crystal  symmetry  theory  remark  ballistic-limit conductance per cross-sectional area, current crossing the (001) plane [×10¹⁵ S/m²]  ballistic-limit conductance per cross-sectional area, current crossing the (100) plane [×10¹⁵ S/m²]  ballistic-limit conductance per cross-sectional area, current crossing the (010) plane [×10¹⁵ S/m²]  ballistic-limit conductance per cross-sectional area, current crossing the (110) plane [×10¹⁵ S/m²]  ballistic-limit conductance per cross-sectional area, current crossing the (101) plane [×10¹⁵ S/m²]  ballistic-limit conductance per cross-sectional area, current crossing the (011) plane [×10¹⁵ S/m²]
ReCoB  Pnma  r²SCAN  not checked against measurements; the lattice has imaginary phonons at 295 K in one or more functionals  0.497  0.393  0.755  0.682  0.442  0.704